Computed values

At the r2SCAN level, TbPS (Pnma) (at 600 kelvin) shows a wavenumber below which modes carry 50% of the heat in a polycrystal with 100 nm grains of 76 cm⁻¹ and a wavenumber below which modes carry 90% of the heat in a polycrystal with 100 nm grains of 170 cm⁻¹. At the r2SCAN+U and HSE06 level, Ag2CoGaF7 (Imma) shows a strongest IR peak position of 513 cm⁻¹, an IR intensity of the most intense mode of 313 km/mol, a sum of IR intensities of 2349 km/mol and a frequency of the highest polar LO mode of 586 cm⁻¹. According to HSE06 + SOC, holes in Ru2HfSi (Fm-3m) has a maximum power factor per unit relaxation time (PF/τ) for Seebeck magnitudes ≥ 100 μV/K at 300 K of 4.2 ×10¹⁰ W/(m K² s). At the r2SCAN level, SrRh2(SeO3)4 (P2/m) shows a per-axis rms displacement of Sr atoms from equilibrium at 0 K of 0.042 Å, a per-axis rms displacement of Rh atoms from equilibrium at 0 K of 0.032 Å, a per-axis rms displacement of Se atoms from equilibrium at 0 K of 0.037 Å and a per-axis rms displacement of O atoms from equilibrium at 0 K of 0.060 Å.